Computed values

optPBE-vdW run on Al2PAs (P-4m2), -1.2% uniaxial strain along [001] finished: elastic strain energy = 0.802 meV/atom, σ (uniaxial, tension positive) = -0.930 GPa
PBEsol run on BaRuCuGe2 (I-4m2) finished: cell volume per atom = 20.5 Å^3/atom
PBEsol run on Tl3H2F (I4/mmm) finished: cell volume per atom = 21.0 Å^3/atom
HSE06 run on ordered BePbP1.5Sb0.5 (C2) finished: Voigt–Reuss–Hill shear modulus = 43.07 GPa, Hill Young's modulus E_H = 105.8 GPa, Poisson's ratio (Voigt–Reuss–Hill average) = 0.229, polycrystalline longitudinal sound velocity = 4.529 km/s, isotropic aggregate V_S = 2.686 km/s, Debye temperature from elastic constants = 313.7 K
PET-OMAD-S (machine-learned potential) run on ordered PbSn0.5Si0.5As2 (I-4) finished: E_f = 0.09 eV per atom
SevenNet-0 (machine-learned potential) run on ordered Sn0.25Si0.375Ge0.375 (Pm), +2% uniaxial deformation along [001], cell otherwise fixed finished: elastic strain energy = 2.420 meV/atom, σ (uniaxial, tension positive) = 1.545 GPa
r2SCAN+D3(BJ) run on ordered Mg0.8Zn0.2Se (I4/m) (remark: without LO-TO splitting) finished: highest-frequency Γ mode without LO–TO splitting = 244 cm-1
SevenNet-0 (machine-learned potential) run on LuLaZnSiO6 (R3) finished: min. optical phonon freq. at Γ (imag. as negative) = 108.0 cm-1
r2SCAN run on AlN (Fm-3m) finished: polycrystalline longitudinal sound velocity = 12.07 km/s, isotropic aggregate V_S = 7.670 km/s, Debye temperature from elastic constants = 1245 K; vs measured: AlN (P63mc): longitudinal speed of sound 11350 m/s, transverse speed of sound 6.27 km/s (ceramic, hot pressed, 1% porosity), Debye temperature 1150 K (298 K)
rVV10 run on SnS2 (R-3m), +4.5% [1-100] uniaxial strain finished: min. optical phonon freq. at Γ (imag. as negative) = 25.32 cm-1
PBEsol run on In4As3Sb (R3m), -0.5% biaxial strain in the (0001) plane finished: cell volume per atom = 29.5 Å^3/atom
PBEsol run on HgZn2AsI3 (Pm) finished: electron effective mass = 0.12 mₑ